Hg$_2$BeTe$_3$ (space group Cmc2$_1$, #36), interstitial H (H$_\text{i}$), at the allowed chemical potentials that minimize its formation energy by r2SCAN+rVV10 with HSE06 band edges -> defect formation energy at mid-gap 1.83 eV
kesterite Cu$_2$ZnGeTe$_4$, Ge-on-Zn antisite defect (Ge$_\text{Zn}$) by r2SCAN+rVV10 with HSE06 band edges (remark: further charges may be stable) -> number of unpaired electrons (q = +2) 0.00, number of unpaired electrons (q = +1) 1, number of unpaired electrons (q = 0) 0.00
LiNbO3-type zinc tin trioxide, N at the O position (N$_\text{O}$) by HSE06 -> transition level ε(+/0) measured from the VBM 0.79 eV, donor ionization energy (+/0) 2.35 eV, acceptor ionization energy (0/-) 2.16 eV, transition level ε(0/-) measured down from the CBM 0.99 eV
ordered Mg$_{0.2}$Cd$_{0.8}$S (space group I-4, #82), Ni at the Mg position (Ni$_\text{Mg}$) by HSE06 -> transition level ε(+/0) measured from the VBM 0.13 eV, donor ionization energy (+/0) 2.46 eV, acceptor ionization energy (0/-) 2.54 eV, transition level ε(0/-) measured down from the CBM 0.04 eV